Computed values

## InCsI4 in P2_1/c, #14
r2SCAN+rVV10 results
centroid of the occupied I 5p PDOS (E_VBM = 0): -1.37 eV

## GaK4Br7 in C2, #5
r2SCAN+rVV10 results
centroid of the occupied Br 4p PDOS (E_VBM = 0): -1.26 eV